Calculations on a neutral vacancy on the silicon sublattice (next to 3 Ge, 2 Si and 5 W) in Ge2MoSi6W3 (space group C2/m, no. 12) (periodic cell with 36 atoms) with PBEsol+DMFT yield a max. long-lived d moment (PM state) of 0.099 μB and a maximum equal-time d-shell moment of 1.684 μB.

With PBEsol+DMFT, we obtain for Cr substituting for Mn in MnPt4PdAs (space group P4/mmm) (1 in 4) a max. long-lived d moment (PM state) of 4.113 μB and a maximum equal-time d-shell moment of 4.196 μB.

Calculations on O substituting for N (site 4 of 5) in Ti6Cr2C3N5 (space group P1) (1 in 10) with PBEsol+DMFT yield a max. long-lived d moment (PM state) of 1.696 μB and a maximum equal-time d-shell moment of 2.377 μB.

With PBEsol+DMFT, we obtain for Cu4NiZr (space group F-43m, no. 216) a max. long-lived d moment (PM state) of 0.061 μB and a maximum equal-time d-shell moment of 1.000 μB.

With PBEsol+DMFT, we obtain for the FeIn2S4 (101) surface (space group I-42m, no. 121) (t_film = 14.8 Å) a max. long-lived d moment (PM state) of 3.321 μB and a maximum equal-time d-shell moment of 3.400 μB.

Calculations on Co5FePt6 (space group P4/mmm, no. 123) with PBEsol+DMFT yield a max. long-lived d moment (PM state) of 2.546 μB and a maximum equal-time d-shell moment of 2.802 μB.

Calculations on LiFeSn2O6 (space group C2/c) with PBEsol+DMFT (remark: not the ground state) yield a max. long-lived d moment (PM state) of 4.731 μB and a maximum equal-time d-shell moment of 4.756 μB.

With PBEsol+DMFT, we obtain for a titanium substitutional on zirconium (6-fold site) in FeSb5Zr10 (space group C2, no. 5) (on 1 of 20 sublattice sites) a max. long-lived d moment (PM state) of 0.983 μB and a maximum equal-time d-shell moment of 2.030 μB.

With PBEsol+DMFT, we obtain for MnPd3Ga2 (space group P4/mmm) a max. long-lived d moment (PM state) of 3.955 μB and a maximum equal-time d-shell moment of 4.031 μB.

With PBEsol+DMFT, we obtain for φ-Al10Mn3 a max. long-lived d moment (PM state) of 0.993 μB and a maximum equal-time d-shell moment of 2.142 μB.

Calculations on a silver substitutional on nickel in L10 NiPt (space group P4/mmm, no. 123) (12.5% Ag doping) with PBEsol+DMFT yield a max. long-lived d moment (PM state) of 0.393 μB and a maximum equal-time d-shell moment of 1.072 μB.

Calculations on N2OSnTi4 (space group Amm2, no. 38) with PBEsol+DMFT yield a max. long-lived d moment (PM state) of 0.130 μB, a maximum equal-time d-shell moment of 1.555 μB and a quasiparticle mass enhancement of 1.222.

With PBEsol+DMFT, we obtain for a nickel substitutional on copper in CuF6Pd (space group R-3, no. 148) (on 1 of 4 sublattice sites) a max. long-lived d moment (PM state) of 1.884 μB and a maximum equal-time d-shell moment of 1.918 μB.

With PBEsol+DMFT, we obtain for BrFeO (space group P2/c, no. 13) a max. long-lived d moment (PM state) of 4.733 μB and a maximum equal-time d-shell moment of 4.757 μB.

Calculations on the AgAlCo2 (11-20) surface (space group P-6m2, no. 187) (t_film = 6.7 Å) with PBEsol+DMFT yield a max. long-lived d moment (PM state) of 1.164 μB, a maximum equal-time d-shell moment of 1.677 μB and a quasiparticle mass enhancement of 2.795.

With PBEsol+DMFT, we obtain for In2Ti3 (space group R-3m, no. 166) a max. long-lived d moment (PM state) of 0.432 μB, a maximum equal-time d-shell moment of 1.710 μB and a quasiparticle mass enhancement of 1.383.